DFT results

PBEsol predicts that cuprous chromite (Cmcm, #63) (1.5 GPa) has a calculated bandgap of 1.06 eV. Experimentally, CuCrO2 (R-3m) at ambient pressure has a band gap of 3.2 eV.